At the r²SCAN level, Si- and Ce-codoped o-Hf0.5Zr0.5O2 (Pca2₁), Si at 3.12% and Ce at 3.12% of the cation sublattice (stress-free, one quasi-random Hf15Zr15SiCeO64 cell, uniform polarization reversal through the tetragonal structure) (remark: not checked against measurements; the tetragonal structure is distorted) shows a switching barrier of 30.4 meV per formula unit, an energy of the reversed state relative to the start, with the dopants left in place of -4.7 meV per formula unit and a spontaneous polarization (half the charge switched along c) of 46.4 μC/cm².